{"compound": "HgZn4S3Se2", "space_group": "Cm", "method": "PBEsol", "remark": "doubtful: the gap is so narrow that the bands may be inverted", "electron effective mass m* [mₑ]": 0.07}
{"compound": "K3Cl2I", "space_group": "P-6m2", "system": "at p = 2 GPa", "method": "PBE", "electron effective mass m* [mₑ]": 0.42}
{"compound": "scandium oxysulfide (Sc2O2S)", "space_group": "I4/mmm", "system": "in the Sc2O2Se lattice", "method": "LDA (VWN)", "electron effective mass m* [mₑ]": 4.89}
{"compound": "YSc2AlN4", "space_group": "I4/mmm", "system": "ε = +3% along [100], all other strain components zero", "method": "PBEsol", "remark": "doubtful: the gap is so narrow that the bands may be inverted", "electron effective mass m* [mₑ]": 0.24}
{"compound": "Cs2Pb2Cl3Br3", "space_group": "Pmmm", "system": "+2.4% uniaxial strain along [010]", "method": "PBE", "electron effective mass m* [mₑ]": 0.22}
{"compound": "BaSrSnTiO6", "space_group": "Pmmm", "method": "WC", "electron effective mass m* [mₑ]": 0.39}
{"compound": "Ba2BiNbO6", "space_group": "Amm2", "method": "PBEsol", "remark": "doubtful", "electron effective mass m* [mₑ]": 2.60}
{"compound": "Mg2CdZn3O6", "space_group": "P3m1", "system": "+1.2% biaxial strain in the (11-20) plane", "method": "PBEsol", "electron effective mass m* [mₑ]": 0.23}
{"compound": "Pb3ZrSn2O9", "space_group": "Amm2", "method": "SCAN", "electron effective mass m* [mₑ]": 0.47}
{"compound": "BaSrZr2O6", "space_group": "P4/mmm", "system": "ε = +1.6% along [100], all other strain components zero", "method": "PBEsol", "remark": "doubtful: the result may have an error that comes from the set-up or the analysis", "electron effective mass m* [mₑ]": 0.49}
{"compound": "Ge2N2O", "space_group": "Cmc21", "system": "(100) in-plane biaxial strain of +2%", "method": "LDA", "electron effective mass m* [mₑ]": 0.36}
{"compound": "SnGeSi3", "space_group": "Cm", "method": "LDA", "remark": "doubtful: the gap is so narrow that the bands may be inverted", "electron effective mass m* [mₑ]": 0.23}
{"compound": "CdZnSi2O6", "space_group": "R3", "system": "(0001) in-plane biaxial strain of +1.5%", "method": "PBEsol", "electron effective mass m* [mₑ]": 0.30}
{"compound": "Ge2Si", "space_group": "I-4m2", "system": "(110) in-plane biaxial strain of +2%", "method": "GLLB-SC", "electron effective mass m* [mₑ]": 0.27}
{"compound": "Sn5ZnO6", "space_group": "P4mm", "method": "optB88-vdW", "electron effective mass m* [mₑ]": 0.39}
{"compound": "PbIn2O4", "space_group": "Ama2", "method": "MS2", "electron effective mass m* [mₑ]": 0.85}
{"compound": "rock-salt cesium bromide", "space_group": "Fm-3m", "method": "PBE+D3(BJ)+SOC", "electron effective mass m* [mₑ]": 0.39}
{"compound": "chalcopyrite cadmium silicon arsenide", "method": "PBE+D2", "electron effective mass m* [mₑ]": 0.04}
{"compound": "Ga4AlAs5", "space_group": "I-4m2", "method": "PBE", "electron effective mass m* [mₑ]": 0.03}
{"compound": "Li2InBiS4", "space_group": "C2/m", "method": "mBJ", "electron effective mass m* [mₑ]": 0.89}
{"compound": "WMoS3Se", "space_group": "P3m1", "method": "LDA", "electron effective mass m* [mₑ]": 0.53}
{"compound": "Ge3SSeTe", "space_group": "P3m1", "method": "LDA+SOC", "remark": "doubtful: the gap is so narrow that the bands may be inverted", "electron effective mass m* [mₑ]": 0.09}
{"compound": "PZT 50/50 (Pb2ZrTiO6)", "space_group": "Amm2", "system": "(001) in-plane biaxial strain of +2.25%", "method": "PBE", "remark": "doubtful", "electron effective mass m* [mₑ]": 0.30}
{"compound": "SnSi3C4", "space_group": "P-43m", "method": "PBE", "electron effective mass m* [mₑ]": 0.56}